According to r2SCAN+rVV10 with HSE06 band edges, ruthenium aluminide (110)/WSSe monolayer (S side down) (remark: this method failed a lab check: a barrier's change between two contacts, against spectra) has an n-type Schottky barrier of 0.69 eV and a p-type Schottky barrier of 1.24 eV.
According to r2SCAN with HSE06 band edges, La on AlN(0001) (remark: this method failed its lab check) has an n-type Schottky barrier of 2.63 eV and a p-type Schottky barrier of 2.98 eV.
According to r2SCAN with HSE06 band edges, a film of HfW2 on gallium nitride (10-10) (remark: this method failed its lab check) has an n-type Schottky barrier of 0.61 eV and a p-type Schottky barrier of 2.55 eV.
At the r2SCAN+rVV10 with HSE06 band edges level, the aluminum fluoride (11−20) (rhombohedral trifluoride type)–scandium trialuminide (111) interface shows an n-type Schottky barrier of 1.83 eV.